Calculated properties

MACE-MPA-0+D3(BJ) (machine-learned potential) run on Ga7AlTe4Se4 (P3m1), neutral Ga vacancy (site 6 of 7), 48-atom cell, from the pure elements (remark: doubtful: a label or description may not fit the structure that was computed) finished: formation energy E_f = 1.6 eV
DFT (PBEsol) run on BiSc4Te2Se (#10), neutral V_Te (site 1 of 2), supercell size: 32 atoms, reference: pure elements finished: formation energy E_f = 3.4 eV
rev-vdW-DF2 run on TcF2Cl2 (Cmmm), neutral Cl vacancy, 30-atom cell, from the pure elements (remark: doubtful: it includes the strain energy of another functional's geometry) finished: formation energy E_f = 3.0 eV
DFT (PBEsol) run on Nb3Ti4N7 (#12), neutral V_N (site 4 of 4), supercell size: 42 atoms, reference: pure elements finished: formation energy E_f = 2.4 eV
DFT (PBEsol) run on Pd3Pt4Mn (#139), neutral V_Mn, supercell size: 32 atoms, reference: pure elements finished: formation energy E_f = 2.3 eV
SevenNet-0 (machine-learned potential) run on CaPbTi2O6 (Amm2), neutral O vacancy (site 3 of 4), 30-atom cell, from the pure elements finished: formation energy E_f = 5.4 eV
DFT (PBEsol) run on AlGa2PSb2 (#119), neutral Sb_Ga, supercell size: 30 atoms, reference: pure elements finished: formation energy E_f = 1.4 eV
AM05 run on RhZrMg2 (#216), neutral V_Mg (next to 4 Mg and 4 Zr), supercell size: 32 atoms, reference: pure elements (remark: doubtful: it includes the strain energy of another functional's geometry) finished: formation energy E_f = -1.0 eV
DFT (PBEsol) run on Ni5Fe3Mn2 (#10), neutral V_Fe (next to 3 Fe, 1 Mn and 8 Ni), supercell size: 30 atoms, reference: pure elements (remark: doubtful) finished: formation energy E_f = 1.0 eV
r2SCAN meta-GGA run on ordered CdS0.5Te0.5 (#160), neutral Cu_i, supercell size: 48 atoms, reference: pure elements finished: formation energy E_f = 1.7 eV
HSE06 hybrid DFT run on IrCr2 (#227), neutral O_i, 24-atom host supercell, Ir-rich regime (remark: doubtful: it includes the strain energy of another functional's geometry) finished: formation energy E_f = 1.2 eV
HSE06 hybrid DFT run on NiIr9W2 (#123), neutral V_W, supercell size: 48 atoms, reference: pure elements (remark: doubtful: it includes the strain energy of another functional's geometry) finished: formation energy E_f = 4.2 eV
vdW-DF-cx run on SnCd4S4Se (#160), neutral V_Cd (site 1 of 4), supercell size: 30 atoms, reference: pure elements (remark: doubtful: it includes the strain energy of another functional's geometry) finished: formation energy E_f = 1.2 eV
DFT (PBEsol) run on Al4PtCoRu2 (#65), neutral Pt_Ru, supercell size: 32 atoms, reference: pure elements finished: formation energy E_f = -1.0 eV
r2SCAN meta-GGA run on Sr10Si10O (#12), neutral N_i, supercell size: 42 atoms, reference: pure elements finished: formation energy E_f = -1.3 eV
HSE06 hybrid DFT run on La2Pt3InGa4 (P-4m2), neutral Pt interstitial, 30-atom cell, from the pure elements (remark: doubtful: it includes the strain energy of another functional's geometry) finished: formation energy E_f = 0.4 eV
DFT-LDA run on Zn2Ag3La (#191), neutral V_Ag, supercell size: 36 atoms, reference: pure elements (remark: doubtful: it includes the strain energy of another functional's geometry) finished: formation energy E_f = 1.3 eV
r2SCAN meta-GGA run on Zr2MoRh (Fm-3m), neutral Mo-on-Zr antisite, 32-atom cell, from the pure elements finished: formation energy E_f = 0.6 eV
HSE06 hybrid DFT run on V2Zr3C5 (#12), neutral Vac_C (next to 1 V and 5 Zr), supercell size: 30 atoms, reference: pure elements (remark: doubtful: it includes the strain energy of another functional's geometry) finished: formation energy E_f = 0.2 eV
BLYP run on NbCoSr2O6 (#225), neutral Co_Nb, supercell size: 40 atoms, reference: pure elements (remark: doubtful: it includes the strain energy of another functional's geometry) finished: formation energy E_f = 7.6 eV
rVV10 run on Ga2InTeSe2 (#156), neutral V_Ga (next to 1 In and 3 Te), supercell size: 48 atoms, reference: pure elements finished: formation energy E_f = 2.0 eV
rVV10 run on Ta4Cr3 (P6/mmm), neutral Ta vacancy (14-fold site), 28-atom cell, Cr-rich (remark: doubtful: it includes the strain energy of another functional's geometry) finished: formation energy E_f = 2.6 eV
SevenNet-0 (machine-learned potential) run on OsRb2F6 (#164), neutral F_i, supercell size: 27 atoms, reference: pure elements finished: formation energy E_f = -1.8 eV
PET-OMAD-S (machine-learned potential) run on ordered Ba0.75Sr0.25 (#63), neutral V_Sr, 32-atom host supercell, Sr-rich regime finished: formation energy E_f = 0.7 eV
HSE06 hybrid DFT run on Ti2ZrScP2 (#107), neutral V_P (next to 4 Sc, 4 Ti and 1 Zr), supercell size: 30 atoms, reference: pure elements (remark: doubtful: it includes the strain energy of another functional's geometry) finished: formation energy E_f = 5.1 eV
HSE06 hybrid DFT run on Mg3Y3CuZnGa (P3), neutral Y vacancy, 27-atom cell, from the pure elements (remark: doubtful: it includes the strain energy of another functional's geometry) finished: formation energy E_f = 3.3 eV
PET-OMat-S (machine-learned potential) run on NiTi2 (#140), neutral Ni_Ti, 24-atom host supercell, Ni-rich regime finished: formation energy E_f = -0.7 eV
DFT (PBEsol) run on Al3In5As4Sb4 (#160), neutral V_In (site 1 of 5), supercell size: 64 atoms, reference: pure elements (remark: doubtful) finished: formation energy E_f = 3.0 eV
MACE-MPA-0 (machine-learned potential) run on Al2Pt3La (#191), neutral Al_i, supercell size: 36 atoms, reference: pure elements finished: formation energy E_f = 1.2 eV
r2SCAN meta-GGA run on TiPt4S3Se7 (P3m1), neutral Se-on-S antisite (site 3 of 3), 45-atom cell, from the pure elements (remark: doubtful: it includes the strain energy of another functional's geometry) finished: formation energy E_f = 0.0 eV
MS-PBEl run on LiOH (P4/nmm), neutral O interstitial, 48-atom cell, from the pure elements (remark: doubtful: it includes the strain energy of another functional's geometry) finished: formation energy E_f = 1.3 eV
r2SCAN meta-GGA run on ordered W2.5Mo2.5Ge3 (#1), neutral W_Mo (6-fold site), supercell size: 32 atoms, reference: pure elements finished: formation energy E_f = 0.5 eV